Simulation summary

Within HSE06 on r²SCAN geometries, a hydroxyl's H at interstitial H (charge +1) in amorphous InGaZnO4 (cooled at 270 K/ps) (remark: such values missed their lab check, which had only other elements; a learned potential made the glass; some sites include a lasting rearrangement of the glass) is found to have a size of the quadrupole coupling C_Q of ²H (mean over the 6 sites where its O is bonded to 1 In and 2 Zn) of 0.248 MHz.

A hydroxyl's H at interstitial H (charge +1) in amorphous In-Ga-Zn-O (In:Ga:Zn = 1:4:1) was studied in HSE06 on r²SCAN geometries (remark: such values missed their lab check, which had only other elements; a learned potential made the glass; some sites include a lasting rearrangement of the glass), where its size of the quadrupole coupling C_Q of ²H (mean over 32 sites) equals 0.246 MHz, its size of the quadrupole coupling C_Q of ²H (lowest of 32 sites) equals 0.142 MHz, its size of the quadrupole coupling C_Q of ²H (highest of 32 sites) equals 0.306 MHz, its scatter (1σ) of the size of the quadrupole coupling C_Q of ²H (over 32 sites) equals 0.049 MHz, its size of the quadrupole coupling C_Q of ²H (mean over the 7 sites where its O is bonded to 2 Ga) equals 0.251 MHz and its size of the quadrupole coupling C_Q of ²H (mean over the 6 sites where its O is bonded to 1 Ga and 1 Zn) equals 0.250 MHz.

An H on metal at an O vacancy holding one H (charge +1) in amorphous In-Zn mixed oxide with a molar In-to-Zn ratio of 1:1 was studied in HSE06 on r²SCAN geometries (remark: such values missed their lab check, which had only other elements; a learned potential made the glass; some sites aren't minima in HSE06; some sites include a lasting rearrangement of the glass), where its size of the quadrupole coupling C_Q of ²H (mean over the 6 sites where it's bonded to 1 In and 1 Zn) equals 0.050 MHz and its size of the quadrupole coupling C_Q of ²H (mean over the 3 sites where it's bonded to 1 In and 2 Zn) equals 0.043 MHz.